Calculated properties

Within r2SCAN shifted to the HSE06 gap, terbium(III) selenide [Pnma] is found to have a refractive index in the long-wavelength limit of 2.87, an ion-clamped dielectric constant of 8.23, an index of refraction at 589 nm of 3.26, a Δn (long-wavelength limit) of 0.078, a 589 nm birefringence of 0.158 and a lowest photon energy with direct absorption coefficient α_dir ≥ 1 μm⁻¹ of 1.67 eV.
Pd5AgGa3 [P63/mcm] was studied in r²SCAN, where its imaginary part of the interband dielectric function at 0.5 eV equals 111, its imaginary part of the interband dielectric function at 0.75 eV equals 45, its imaginary part of the interband dielectric function at 1 eV equals 32, its imaginary part of the interband dielectric function at 1.25 eV equals 24, its imaginary part of the interband dielectric function at 1.5 eV equals 16 and its imaginary part of the interband dielectric function at 2 eV equals 11.
vacancy-ordered double perovskite rubidium hexachloropalladate [Fm-3m] was studied in r2SCAN+rVV10, where its incompressibility equals 20 GPa.
Within r²SCAN, ZrIrPdZn [I-4m2] is found to have a n(Zr 4d) per atom summed over filled states of 3.1, a Zr 4d-band center vs. EF (occupied states) of -3.09 eV, a n(Ir 5d) per atom summed over filled states of 8.2, an Ir 5d-band center vs. EF (occupied states) of -2.81 eV, a n(Pd 4d) per atom summed over filled states of 9.2 and a Pd 4d-band center vs. EF (occupied states) of -3.81 eV.
Within HSE06, SiOCl2 [P-1] is found to have a calculated direct band gap of 7.22 eV and a calculated electronic band gap Eg with SOC included of 7.14 eV.
Within HSE06, K2Tl2MnCl6 [C2/m] is found to have a maximum absolute local magnetic moment on Mn (atomic-sphere integration) of 4.52 μ_B.
Within r2SCAN+U, ZnAl2VO6 [C2/c] is found to have a Vzz at the Zn nucleus of 9.47 ×10²¹ V/m², an EFG asymmetry parameter η at the Zn site of 0.30, a Zn NQCC (absolute value) of 27.9 MHz, a highest Zn NQR frequency of 8.24 MHz, a Vzz at the Al nucleus of 1.37 ×10²¹ V/m² and an EFG asymmetry parameter η at the Al site of 0.87.
Tl2UPu2S6 [C2/m] was studied in r2SCAN+rVV10 shifted to the HSE06 gap, where its calculated absorption onset relative to the band gap equals 0.00 eV, its lowest photon energy with direct absorption coefficient α_dir ≥ 10 μm⁻¹ equals 2.13 eV and its maximum theoretical PV efficiency for a 0.5-micrometer-thick absorber (direct absorption only) equals 21.3 %.